1. Ba3LaO4 (Pmn2_1), (010) surface, 7.6 Å slab: HSE06 hybrid DFT work function φ 2.72 eV